W–N bond-breaking reaction of WO2(OH)-NHWO2OH (a cluster representing an oxidized tungsten nitride surface) with F⁻ in water, 3 extra explicit H2O, [etchant] = 1 M, incoming ligand coordinates to the metal first
functional: LC-ωPBE-D3(BJ)/SMD//B3LYP-D4
remark: this method missed its lab check; includes the metal's uptake of water; the metal may hold too few waters; forms with a further bridge, which can be much lower, were left out
Gibbs energy of the reactant complex relative to the separated reactants (25 °C): -59.6 kJ/mol
Gibbs energy of the first transition state relative to the separated reactants (W-F forms and H transfer, 25 °C): -35.2 kJ/mol
Gibbs energy of the intermediate relative to the separated reactants (with the bond whole and a new group other than water on the metal, 25 °C): -91.3 kJ/mol
Gibbs energy of the second transition state relative to the separated reactants (W-N breaks, 25 °C): -58.4 kJ/mol
Gibbs energy of the product complex relative to the separated reactants (25 °C): -120.2 kJ/mol

Ge–O bond cleavage of the Ge(GeH3)(OH)2–OGeH3 cluster (native GeOx model) by HF in water, associative pathway, 3 additional explicit waters, etchant concentration 1 mol/L
functional: r2SCAN-D4/SMD//B3LYP-D4
remark: this method missed its lab check
Gibbs energy of the reactant complex relative to the separated reactants (25 °C): 14.1 kJ/mol
Gibbs energy of the first transition state relative to the separated reactants (Ge-F forms, 25 °C): 52.6 kJ/mol
Gibbs energy of the first intermediate relative to the separated reactants (adduct, 25 °C): 17.0 kJ/mol
Gibbs energy of the second intermediate relative to the separated reactants (adduct, 25 °C): 39.1 kJ/mol
Gibbs energy of the third intermediate relative to the separated reactants (adduct, 25 °C): 18.1 kJ/mol
Gibbs energy of the fourth transition state relative to the separated reactants (Ge-O breaks, 25 °C): 21.8 kJ/mol

HF-mediated Si–O bond scission in the SiO2 model cluster Si(OH)3-OSi(OH)3 in water, associative pathway, 3 additional explicit waters, etchant concentration 1 mol/L
functional: ωB97M-V/C-PCM//B3LYP-D4
remark: this method missed its lab check
Gibbs energy of the reactant complex relative to the separated reactants (25 °C): 9.3 kJ/mol

acid hydrolysis of the Si–O bond in the low-k organosilicate cluster model Si(CH3)(OH)2-OH by aqueous H3O⁺, associative pathway, 3 additional explicit waters, etchant concentration 1 mol/L
functional: r2SCAN-D4/SMD//B3LYP-D4
remark: this method missed its lab check; probably too high, as the hydronium must stay beside the bond
Gibbs energy of the reactant complex relative to the separated reactants (25 °C): 17.2 kJ/mol
Gibbs energy of the intermediate relative to the separated reactants (adduct, 25 °C): 75.1 kJ/mol
Gibbs energy of the product complex relative to the separated reactants (25 °C): 20.9 kJ/mol

the aqueous oxidation of the Al-As bond of AlCl2(H2O)-AsH2 (a cluster model of AlAs) by Br2, 3 further explicit waters, etchant at 1 mol/L, multistep oxidation
functional: r2SCAN-D4/SMD//B3LYP-D4
remark: this method missed its lab check; includes the metal's uptake of water; the metal may hold too few waters
Gibbs energy of the reactant complex relative to the separated reactants (25 °C): -11.6 kJ/mol
Gibbs energy of the intermediate relative to the separated reactants (with the bond whole and no new group other than water on the metal after the oxidant has split, 25 °C): -250.0 kJ/mol
Gibbs energy of the second transition state relative to the separated reactants (Al-As breaks, 25 °C): -247.3 kJ/mol
Gibbs energy of the product complex relative to the separated reactants (25 °C): -292.1 kJ/mol

Si–O bond scission of Si(OH)2–O by HF together with HCl in water, cyclic Si(OH)2O(SiH2O)2 (cluster model for strained SiO2), reactants plus 3 explicit H2O, preformed etchant complex conc. 1 M, associative mechanism
functional: LC-ωPBE-D3(BJ)/SMD//B3LYP-D4
remark: this method missed its lab check
Gibbs energy of the reactant complex relative to the separated reactants (25 °C): 20.1 kJ/mol
Gibbs energy of the first transition state relative to the separated reactants (Si-F forms and H transfer, 25 °C): 61.7 kJ/mol
Gibbs energy of the first intermediate relative to the separated reactants (adduct, 25 °C): 38.5 kJ/mol
Gibbs energy of the second intermediate relative to the separated reactants (adduct, 25 °C): 47.6 kJ/mol
Gibbs energy of the product complex relative to the separated reactants (25 °C): -4.7 kJ/mol

the aqueous cleavage of the Si-O bond of SiF3-OZr(OH)3 (a cluster model of a silicate of Zr) by acid hydrolysis with H3O⁺, 3 further explicit waters, etchant at 1 mol/L, associative path
functional: PBE0-D3(BJ)/SMD//B3LYP-D4
remark: this method missed its lab check; includes the metal's uptake of water; the metal may hold too few waters; forms with a further bridge, which can be much lower, were left out
Gibbs energy of the reactant complex relative to the separated reactants (25 °C): -38.6 kJ/mol
Gibbs energy of the first transition state relative to the separated reactants (Si-O forms and H transfer, 25 °C): 2.4 kJ/mol
Gibbs energy of the first intermediate relative to the separated reactants (adduct, 25 °C): -26.1 kJ/mol
Gibbs energy of the second transition state relative to the separated reactants (H transfer, 25 °C): 18.5 kJ/mol
Gibbs energy of the second intermediate relative to the separated reactants (adduct, 25 °C): -10.5 kJ/mol
Gibbs energy of the third transition state relative to the separated reactants (Si-O breaks, 25 °C): 9.6 kJ/mol

the aqueous oxidation of the Si-C bond of Si(OSiH3)2(OH)-CH3 (a cluster model of a low-k organosilicate) by H2O2, 3 further explicit waters, etchant at 1 mol/L, multistep oxidation
functional: r2SCAN-D4/SMD//B3LYP-D4
remark: this method missed its lab check
Gibbs energy of the reactant complex relative to the separated reactants (25 °C): 21.1 kJ/mol
Gibbs energy of the intermediate relative to the separated reactants (adduct, 25 °C): 92.0 kJ/mol
Gibbs energy of the second transition state relative to the separated reactants (C-O forms, Si-C breaks, O-O breaks and H transfer, 25 °C): 123.7 kJ/mol
Gibbs energy of the product complex relative to the separated reactants (25 °C): -307.5 kJ/mol

aqueous cleavage of the Si-C bond of Si(OH)2-CH2 in the ring Si(OH)2CH2(SiH2CH2) (a cluster model of SiC or SiCO) by HF, associative pathway, 3 additional explicit waters, etchant concentration 1 mol/L
functional: PBE0-D3(BJ)/SMD//B3LYP-D4
remark: this method missed its lab check
Gibbs energy of the reactant complex relative to the separated reactants (25 °C): 18.3 kJ/mol
Gibbs energy of the first transition state relative to the separated reactants (Si-F forms and H transfer, 25 °C): 66.4 kJ/mol
Gibbs energy of the intermediate relative to the separated reactants (adduct, 25 °C): 64.3 kJ/mol
Gibbs energy of the second transition state relative to the separated reactants (Si-C breaks and 2 H transfers, 25 °C): 95.2 kJ/mol
Gibbs energy of the product complex relative to the separated reactants (25 °C): -160.1 kJ/mol

hydrolysis of the Ge-Ge bond in Ge(GeH3)(OH)F-GeH3 (a cluster model of germanium) in aqueous solution, in neat water with 3 additional explicit waters, associative route
functional: ωB97M-V/SMD//B3LYP-D4
remark: this method missed its lab check
Gibbs energy of the reactant complex relative to the separated reactants (25 °C): 15.4 kJ/mol
Gibbs energy of the first intermediate relative to the separated reactants (adduct, 25 °C): 71.9 kJ/mol
Gibbs energy of the second transition state relative to the separated reactants (Ge-Ge breaks, 25 °C): 138.0 kJ/mol
Gibbs energy of the second intermediate relative to the separated reactants (with the bond broken and a new group on the center, 25 °C): 134.2 kJ/mol
Gibbs energy of the product complex relative to the separated reactants (25 °C): 8.0 kJ/mol

the aqueous cleavage of the Si-N bond of Si(SiH3)2(NH2)-NHSiH3 (a cluster model of silicon-rich nitride) by H3PO4, 3 further explicit waters, etchant at 1 mol/L, associative path
functional: PBE0-D3(BJ)/SMD//B3LYP-D4
remark: this method missed its lab check
Gibbs energy of the reactant complex relative to the separated reactants (25 °C): -6.9 kJ/mol
Gibbs energy of the first intermediate relative to the separated reactants (adduct, 25 °C): -17.5 kJ/mol
Gibbs energy of the second transition state relative to the separated reactants (H transfer, 25 °C): -11.0 kJ/mol
Gibbs energy of the second intermediate relative to the separated reactants (adduct, 25 °C): -28.1 kJ/mol
Gibbs energy of the product complex relative to the separated reactants (25 °C): -23.6 kJ/mol

Si-Si bond of SiH(OH)-Si on an edge of an H-terminated ten-atom silicon cluster (a (100) surface model), oxidized by peroxyacetic acid in the presence of HF in water, nonconcerted oxidation, 3 additional explicit H₂O, 1 M preformed etchant complex
functional: PBE0-D3(BJ)/SMD//B3LYP-D4
remark: this method missed its lab check
Gibbs energy of the reactant complex relative to the separated reactants (25 °C): 16.4 kJ/mol
Gibbs energy of the first transition state relative to the separated reactants (Si-O forms and H transfer, 25 °C): 70.9 kJ/mol
Gibbs energy of the intermediate relative to the separated reactants (adduct, 25 °C): 61.7 kJ/mol
Gibbs energy of the second transition state relative to the separated reactants (Si-O forms, Si-Si breaks and O-O breaks, 25 °C): 64.4 kJ/mol
Gibbs energy of the product complex relative to the separated reactants (25 °C): -470.9 kJ/mol

Ga-P bond oxidation in an aqueous medium with H2O2 as the oxidizing agent (GaP represented by a Ga(OH)2(H2O)-PH2 cluster), stepwise oxidative pathway, 1 M etchant, 4 added explicit waters
functional: r2SCAN-D4/SMD//B3LYP-D4
remark: this method missed its lab check; includes the metal's uptake of water; the metal may hold too few waters
Gibbs energy of the reactant complex relative to the separated reactants (25 °C): -19.9 kJ/mol
Gibbs energy of the first transition state relative to the separated reactants (Ga-O forms and 2 H transfers, 25 °C): 12.3 kJ/mol
Gibbs energy of the first intermediate relative to the separated reactants (with the bond whole and a new group other than water on the metal, 25 °C): -14.6 kJ/mol
Gibbs energy of the second transition state relative to the separated reactants (2 H transfers, 25 °C): 39.4 kJ/mol
Gibbs energy of the second intermediate relative to the separated reactants (with the bond whole and a new group other than water on the metal, 25 °C): -3.2 kJ/mol
Gibbs energy of the third transition state relative to the separated reactants (P-O forms, Ga-P breaks, O-O breaks and H transfer, 25 °C): 33.8 kJ/mol

water attack on cluster-modeled In2O3 (In(OH)2(H2O)-OIn(OH)2(H2O)) with In-O bond rupture in aqueous solution, neat H₂O, hydrolytic route, 3 added explicit H₂O
functional: ωB97M-V/C-PCM//B3LYP-D4
remark: this method missed its lab check; includes the metal's uptake of water; the metal may hold too few waters; forms with a further bridge, which can be much lower, were left out
Gibbs energy of the reactant complex relative to the separated reactants (25 °C): -73.4 kJ/mol
Gibbs energy of the transition state relative to the separated reactants (In-O breaks, 25 °C): -41.1 kJ/mol
Gibbs energy of the product complex relative to the separated reactants (25 °C): -40.6 kJ/mol

the aqueous cleavage of the B-O bond of B(OH)2-OSi(OH)3 (a cluster model of borosilicate glass) by HF2⁻, 6 further explicit waters, etchant at 1 mol/L, associative path
functional: ωB97M-V/SMD//B3LYP-D4
remark: this method missed its lab check
Gibbs energy of the reactant complex relative to the separated reactants (25 °C): 5.6 kJ/mol
Gibbs energy of the first transition state relative to the separated reactants (B-F forms, 25 °C): 33.5 kJ/mol
Gibbs energy of the first intermediate relative to the separated reactants (adduct, 25 °C): 7.8 kJ/mol
Gibbs energy of the second intermediate relative to the separated reactants (adduct, 25 °C): 19.7 kJ/mol
Gibbs energy of the third transition state relative to the separated reactants (B-O breaks, 25 °C): 30.4 kJ/mol
Gibbs energy of the product complex relative to the separated reactants (25 °C): 11.6 kJ/mol

HCl-mediated Zn–S bond scission in the ZnS model cluster Zn(OH)(H2O)2-SH in water, 1 M pre-complexed etchant, +3 explicit H2O, new metal-ligand bond forms first
functional: r2SCAN-D4/SMD//B3LYP-D4
remark: this method missed its lab check; includes the metal's uptake of water; the metal may hold too few waters
Gibbs energy of the reactant complex relative to the separated reactants (25 °C): -61.9 kJ/mol
Gibbs energy of the first transition state relative to the separated reactants (Zn-Cl forms, 25 °C): -42.5 kJ/mol
Gibbs energy of the intermediate relative to the separated reactants (with the bond whole and a new group other than water on the metal, 25 °C): -75.6 kJ/mol
Gibbs energy of the second transition state relative to the separated reactants (Zn-S breaks, 25 °C): -12.2 kJ/mol
Gibbs energy of the product complex relative to the separated reactants (25 °C): -32.9 kJ/mol

aqueous-phase hydrolysis of the Cd-Te linkage by H3O⁺ in the Cd(OH)(H2O)2-TeH cluster representing CdTe, hydrolysis reaction, 3 additional explicit waters, etchant concentration 1 mol/L
functional: r2SCAN-D4/SMD//B3LYP-D4
remark: this method missed its lab check; a structure keeps a stray imaginary mode; includes the metal's uptake of water; the metal may hold too few waters
Gibbs energy of the reactant complex relative to the separated reactants (25 °C): -47.4 kJ/mol
Gibbs energy of the transition state relative to the separated reactants (Cd-O forms and Cd-Te breaks, 25 °C): 4.8 kJ/mol
Gibbs energy of the product complex relative to the separated reactants (25 °C): -7.7 kJ/mol

scission of the Si–O bond in the borosilicate glass model cluster Si(OH)3-OB(OH)2 by aqueous H2PO4⁻, associative pathway, 3 additional explicit waters, etchant concentration 1 mol/L
functional: ωB97M-V/SMD//B3LYP-D4
remark: this method missed its lab check
Gibbs energy of the reactant complex relative to the separated reactants (25 °C): 2.1 kJ/mol
Gibbs energy of the first transition state relative to the separated reactants (Si-O forms, 25 °C): 24.2 kJ/mol
Gibbs energy of the intermediate relative to the separated reactants (adduct, 25 °C): 21.5 kJ/mol
Gibbs energy of the second transition state relative to the separated reactants (Si-O breaks and H transfer, 25 °C): 52.8 kJ/mol
Gibbs energy of the product complex relative to the separated reactants (25 °C): 3.4 kJ/mol

aqueous-phase hydrolysis of the In-N linkage by H3O⁺ in the InCl2(H2O)-NHIn(OH)2(H2O) cluster representing InN, hydrolysis reaction, 3 additional explicit waters, etchant concentration 1 mol/L
functional: ωB97M-V/SMD//B3LYP-D4
remark: this method missed its lab check; includes the metal's uptake of water; the metal may hold too few waters; forms with a further bridge, which can be much lower, were left out
Gibbs energy of the reactant complex relative to the separated reactants (25 °C): -63.3 kJ/mol
Gibbs energy of the transition state relative to the separated reactants (In-N breaks and H transfer, 25 °C): 6.3 kJ/mol
Gibbs energy of the product complex relative to the separated reactants (25 °C): -70.8 kJ/mol

HF/H3PO4-induced Si–N scission in Si(CH3)3-NHSiH3 (a cluster mimicking SiCN) in aqueous medium, with 3 extra waters treated explicitly, 1 mol L⁻¹ preassembled etchant, direct pathway involving no adduct
functional: LC-ωPBE-D3(BJ)/SMD//B3LYP-D4
remark: this method missed its lab check
Gibbs energy of the reactant complex relative to the separated reactants (25 °C): -1.9 kJ/mol
Gibbs energy of the transition state relative to the separated reactants (Si-F forms, Si-N breaks and H transfer, 25 °C): 32.6 kJ/mol
Gibbs energy of the product complex relative to the separated reactants (25 °C): -47.2 kJ/mol

aqueous cleavage of the Si-O bond of Si(OH)-O at a corner of the cube Si8O12, whose other corners bear H (a cluster model of SiO2) by HF2⁻, associative pathway, 3 additional explicit waters, etchant concentration 1 mol/L
functional: ωB97M-V/C-PCM//B3LYP-D4
remark: this method missed its lab check
Gibbs energy of the reactant complex relative to the separated reactants (25 °C): 16.5 kJ/mol
Gibbs energy of the first transition state relative to the separated reactants (Si-F forms, 25 °C): 54.3 kJ/mol
Gibbs energy of the intermediate relative to the separated reactants (adduct, 25 °C): 40.4 kJ/mol
Gibbs energy of the second transition state relative to the separated reactants (Si-O breaks and H transfer, 25 °C): 54.9 kJ/mol
Gibbs energy of the product complex relative to the separated reactants (25 °C): 15.7 kJ/mol

HBr-mediated Al–Sb bond scission in the AlSb model cluster AlCl2(H2O)-SbH2 in water, with 3 extra waters treated explicitly, 1 mol L⁻¹ preassembled etchant, direct pathway involving no adduct
functional: LC-ωPBE-D3(BJ)/SMD//B3LYP-D4
remark: this method missed its lab check; includes the metal's uptake of water; the metal may hold too few waters
Gibbs energy of the reactant complex relative to the separated reactants (25 °C): 11.2 kJ/mol
Gibbs energy of the first transition state relative to the separated reactants (H transfer, 25 °C): 34.3 kJ/mol
Gibbs energy of the intermediate relative to the separated reactants (with the bond whole and no new group other than water on the metal, 25 °C): -62.2 kJ/mol
Gibbs energy of the second transition state relative to the separated reactants (Al-Br forms and Al-Sb breaks, 25 °C): -14.6 kJ/mol
Gibbs energy of the product complex relative to the separated reactants (25 °C): -70.0 kJ/mol

wet-etch step in which aqueous OH⁻ and N(CH3)4⁺ together break the Si-O bond of the SiO2 model Si(OSiH3)(OH)F-OSiH3, reactants plus 3 explicit H2O, preformed etchant complex conc. 1 M, associative mechanism
functional: ωB97M-V/SMD//B3LYP-D4
remark: this method missed its lab check
Gibbs energy of the reactant complex relative to the separated reactants (25 °C): -36.4 kJ/mol
Gibbs energy of the first transition state relative to the separated reactants (Si-O forms and 2 H transfers, 25 °C): 22.5 kJ/mol
Gibbs energy of the intermediate relative to the separated reactants (adduct, 25 °C): -32.1 kJ/mol
Gibbs energy of the second transition state relative to the separated reactants (Si-O breaks, 25 °C): 0.8 kJ/mol
Gibbs energy of the product complex relative to the separated reactants (25 °C): -31.7 kJ/mol

Zn-Se bond oxidation in an aqueous medium with Br2 as the oxidizing agent (ZnSe represented by a Zn(OH)(H2O)2-SeH cluster), stepwise oxidative pathway, 1 M etchant, 3 added explicit waters
functional: PBE0-D3(BJ)/SMD//B3LYP-D4
remark: this method missed its lab check; includes the metal's uptake of water; the metal may hold too few waters
Gibbs energy of the reactant complex relative to the separated reactants (25 °C): -5.5 kJ/mol
Gibbs energy of the first transition state relative to the separated reactants (Se-Br forms, 25 °C): 1.2 kJ/mol
Gibbs energy of the intermediate relative to the separated reactants (with the bond whole and no new group other than water on the metal, 25 °C): -76.4 kJ/mol
Gibbs energy of the product complex relative to the separated reactants (25 °C): -133.1 kJ/mol

water-induced Si–Cl bond scission in the Si(SiH3)3–Cl cluster model of post-halogen-etch Si in aqueous media, in neat water with 4 additional explicit waters, associative route
functional: PBE0-D3(BJ)/SMD//B3LYP-D4
remark: this method missed its lab check
Gibbs energy of the reactant complex relative to the separated reactants (25 °C): 29.9 kJ/mol
Gibbs energy of the first transition state relative to the separated reactants (Si-O forms, 25 °C): 33.7 kJ/mol
Gibbs energy of the intermediate relative to the separated reactants (adduct, 25 °C): 26.2 kJ/mol
Gibbs energy of the second transition state relative to the separated reactants (Si-Cl breaks and H transfer, 25 °C): 25.3 kJ/mol
Gibbs energy of the product complex relative to the separated reactants (25 °C): 2.5 kJ/mol

the aqueous cleavage of the Ge-H bond of Ge(GeH3)3-H (a cluster model of germanium) by HF with H3O⁺, 3 further explicit waters, etchant at 1 mol/L, its parts already together, direct path with no adduct
functional: r2SCAN-D4/SMD//B3LYP-D4
remark: this method missed its lab check
Gibbs energy of the reactant complex relative to the separated reactants (25 °C): 25.8 kJ/mol
Gibbs energy of the transition state relative to the separated reactants (Ge-F forms, Ge-H breaks and 3 H transfers, 25 °C): 124.2 kJ/mol
Gibbs energy of the product complex relative to the separated reactants (25 °C): 15.3 kJ/mol

aqueous-phase rupture of the Si–H bond of Si(OH)3-H by the OH⁻ anion, with the N(CH3)4⁺ cation, reactants plus 3 explicit H2O, preformed etchant complex conc. 1 M, associative mechanism
functional: ωB97M-V/C-PCM//B3LYP-D4
remark: this method missed its lab check
Gibbs energy of the reactant complex relative to the separated reactants (25 °C): -27.1 kJ/mol
Gibbs energy of the first transition state relative to the separated reactants (Si-O forms, 25 °C): 19.7 kJ/mol
Gibbs energy of the intermediate relative to the separated reactants (adduct, 25 °C): -3.9 kJ/mol
Gibbs energy of the second transition state relative to the separated reactants (Si-H breaks and H transfer, 25 °C): 24.6 kJ/mol
Gibbs energy of the product complex relative to the separated reactants (25 °C): -104.9 kJ/mol

ethylenediamine-mediated hydrolysis of the organosilicate low-k model compound Si(OSiH3)2(OH)–CH3 at its Si–C bond in aqueous medium, associative pathway, 3 additional explicit waters, etchant concentration 1 mol/L
functional: LC-ωPBE-D3(BJ)/SMD//B3LYP-D4
remark: this method missed its lab check
Gibbs energy of the reactant complex relative to the separated reactants (25 °C): 10.3 kJ/mol
Gibbs energy of the first transition state relative to the separated reactants (Si-O forms and H transfer, 25 °C): 57.7 kJ/mol
Gibbs energy of the intermediate relative to the separated reactants (adduct, 25 °C): 45.8 kJ/mol
Gibbs energy of the second transition state relative to the separated reactants (Si-C breaks and H transfer, 25 °C): 160.1 kJ/mol
Gibbs energy of the product complex relative to the separated reactants (25 °C): -87.4 kJ/mol

Al-O bond breaking by H2O2(aq), without O-O scission, in Al2O3 modeled as an AlCl2(H2O)-OAl(OH)2(H2O) cluster, 3 extra explicit H2O, [etchant] = 1 M, incoming ligand coordinates to the metal first
functional: PBE0-D3(BJ)/SMD//B3LYP-D4
remark: this method missed its lab check; includes the metal's uptake of water; the metal may hold too few waters; forms with a further bridge, which can be much lower, were left out
Gibbs energy of the reactant complex relative to the separated reactants (25 °C): -24.5 kJ/mol
Gibbs energy of the first transition state relative to the separated reactants (Al-O forms and H transfer, 25 °C): 22.3 kJ/mol
Gibbs energy of the intermediate relative to the separated reactants (with the bond whole and a new group other than water on the metal, 25 °C): -13.9 kJ/mol
Gibbs energy of the second transition state relative to the separated reactants (Al-O breaks, 25 °C): 35.1 kJ/mol
Gibbs energy of the product complex relative to the separated reactants (25 °C): 4.1 kJ/mol

aqueous cleavage of the Ge-Ge bond of GeH3-GeH3 (a cluster model of germanium) by F⁻ with NH4⁺, with 3 extra waters treated explicitly, 1 mol L⁻¹ preassembled etchant, direct pathway involving no adduct
functional: ωB97M-V/SMD//B3LYP-D4
remark: this method missed its lab check
Gibbs energy of the reactant complex relative to the separated reactants (25 °C): 29.7 kJ/mol
Gibbs energy of the first intermediate relative to the separated reactants (with the bond broken and a new group on the center, 25 °C): 132.7 kJ/mol
Gibbs energy of the second intermediate relative to the separated reactants (with the bond broken and a new group on the center, 25 °C): 133.0 kJ/mol
Gibbs energy of the third transition state relative to the separated reactants (H transfer, 25 °C): 150.1 kJ/mol
Gibbs energy of the product complex relative to the separated reactants (25 °C): 59.8 kJ/mol

the aqueous cleavage of the Ta-N bond of TaO(OH)2-NHTaO(OH)2 (a cluster model of the oxidised surface of a nitride of Ta) by H2O2 (keeping its O-O bond), 3 further explicit waters, etchant at 1 mol/L, a path on which the metal first binds the new group
functional: ωB97M-V/C-PCM//B3LYP-D4
remark: this method missed its lab check; includes the metal's uptake of water; the metal may hold too few waters; forms with a further bridge, which can be much lower, were left out
Gibbs energy of the reactant complex relative to the separated reactants (25 °C): -124.6 kJ/mol
Gibbs energy of the first transition state relative to the separated reactants (Ta-O forms, 25 °C): -123.1 kJ/mol
Gibbs energy of the first intermediate relative to the separated reactants (with the bond whole and a new group other than water on the metal, 25 °C): -151.6 kJ/mol
Gibbs energy of the second intermediate relative to the separated reactants (with the bond whole and a new group other than water on the metal, 25 °C): -147.0 kJ/mol
Gibbs energy of the third transition state relative to the separated reactants (Ta-N breaks, 25 °C): -108.9 kJ/mol

HF-mediated Si–O bond scission in the SiO2 model cluster Si(OH)2F-OSi(OH)3 in water, associative pathway, 2 additional explicit waters, etchant concentration 1 mol/L
functional: LC-ωPBE-D3(BJ)/SMD//B3LYP-D4
remark: this method missed its lab check
Gibbs energy of the reactant complex relative to the separated reactants (25 °C): 17.9 kJ/mol
Gibbs energy of the first transition state relative to the separated reactants (Si-F forms and H transfer, 25 °C): 46.3 kJ/mol
Gibbs energy of the first intermediate relative to the separated reactants (adduct, 25 °C): 33.6 kJ/mol
Gibbs energy of the second transition state relative to the separated reactants (H transfer, 25 °C): 42.9 kJ/mol
Gibbs energy of the second intermediate relative to the separated reactants (adduct, 25 °C): 37.4 kJ/mol
Gibbs energy of the third transition state relative to the separated reactants (Si-O breaks, 25 °C): 44.9 kJ/mol